Q: What does optB88-vdW//rev-vdW-DF2 give for the elementary step *CH3OH → *CH3O + *H on Ru(0001) in the presence of 1.9 adsorbed MeCp per nm² (1.59 nm² cell) (remark: the same calculation in rev-vdW-DF2 missed its lab check on clean surfaces' barriers; any barrier to entering the layer is left out)?
A: The ETS relative to the gas-phase reactant is -0.02 eV.